Calculated properties

At the WC level, zinc-blende BP in F-43m shows an energy relative to the wurtzite structure of -10.35 meV/atom.
At the PBEsol+D3(BJ) level, B1 AlN (remark: doubtful: it includes the strain energy of another functional's geometry) shows an energy relative to the wurtzite structure of 40.34 meV/atom.
At the r2SCAN+D4 level, zinc-blende GaN shows an energy relative to the wurtzite structure of 7.34 meV/atom.
According to PET-MAD-S 1.6 (machine-learned potential), CdS (cadmium sulfide) in P6<sub>3</sub>/mmc, No. 194 has an energy relative to the wurtzite structure of 116.0 meV/atom.
At the revPBE level, InN (indium nitride) in P6<sub>3</sub>/mmc, No. 194 (remark: doubtful: it includes the strain energy of another functional's geometry) shows an energy relative to the wurtzite structure of 392.2 meV/atom.
At the PBE level, rock-salt BN (remark: doubtful: it includes the strain energy of another functional's geometry) shows an energy relative to the wurtzite structure of 1737 meV/atom.
According to r2SCAN, 6H-SiC in P63mc (started as P63mc) (remark: doubtful: it includes the strain energy of another functional's geometry) has an energy relative to the wurtzite structure of -3.97 meV/atom.
At the PET-MAD-S 1.6 (machine-learned potential) level, δ-TaN in Fm-3m shows an energy relative to the wurtzite structure of -52.64 meV/atom.
According to LDA (VWN), rock-salt ZnO in Fm-3m, No. 225 (remark: doubtful: it includes the strain energy of another functional's geometry) has an energy relative to the wurtzite structure of 106.6 meV/atom.
At the PBE+D3(BJ)+U level, zinc-blende CuCl in F-43m, No. 216 (started as R3m) shows an energy relative to the wurtzite structure of -1.22 meV/atom.
According to LDA, zinc-blende ZnS (remark: doubtful: it includes the strain energy of another functional's geometry) has an energy relative to the wurtzite structure of -3.91 meV/atom.
According to PBE, rock-salt CdSe (remark: doubtful: it includes the strain energy of another functional's geometry) has an energy relative to the wurtzite structure of 147.2 meV/atom.
At the LDA (VWN) level, AlP (aluminum phosphide) in P-6m2, No. 187 (remark: doubtful: it includes the strain energy of another functional's geometry) shows an energy relative to the wurtzite structure of 418.8 meV/atom.
According to LDA, NiAs-type MgTe has an energy relative to the wurtzite structure of -41.58 meV/atom.
According to PBE+D4, wurtzite InSb (started as Cmc21) has an energy relative to the wurtzite structure of 0.00 meV/atom.
At the r2SCAN level, GaP in P-6m2 (remark: doubtful: it includes the strain energy of another functional's geometry) shows an energy relative to the wurtzite structure of 661.2 meV/atom.